With PET-MAD-S 1.6 (machine-learned potential), we obtain for monoclinic Bi$_2$Se$_3$O$_{10}$ [C2/c] (under biaxial strain of -1.2% in the (001) plane) an E$_{strain}$ of 0.932 meV per atom and a mean biaxial stress (tension positive) of -0.849 GPa.

With DFT (PBE), we obtain for tetragonal SrC$_2$ [I4/mmm] (uniaxially strained by -1.5% along [110]) a lowest zone-center optical phonon frequency (negative if imaginary) of 177.3 cm⁻¹.

With PBEsol+D3(BJ), we obtain for rhombohedral ordered CdI$_{1.5}$Cl$_{0.5}$ [R$\bar{3}$m] (under biaxial strain of +1.6% in the (0001) plane) a directional harmonic mean hole mass ⟨1/m$_h$*⟩⁻¹ of 0.653 m₀.

With SevenNet-0 (machine-learned potential), we obtain for orthorhombic Ti$_4$TaN$_5$ [Immm] a formation energy per atom of -1.66 eV per atom.

Calculations on Cs2NaCrF6 [Fm-3m] with DFT-LDA yield a maximum site-projected spin moment of 2.391 μ_B.

With r2SCAN meta-GGA, we obtain for rock-salt YSe [Fm-3m] (-2.4% biaxial strain in the (001) plane) a lowest zone-center optical phonon frequency (negative if imaginary) of 195.3 cm⁻¹.

Calculations on orthorhombic ordered AlP$_{0.5}$As$_{0.5}$ [Pmn2$_1$] with DFT (PBEsol) yield a volume per atom of 21.6 Å3/atom.

Calculations on hexagonal AgCuAl$_2$ [P$\bar{6}$m2] (under biaxial strain of -1% in the (0001) plane) with DFT (PBE) yield an electronic density of states near the Fermi level (within about 0.2 eV) of 0.235 states/eV per atom and a mean biaxial stress (tension positive) of -2.125 GPa.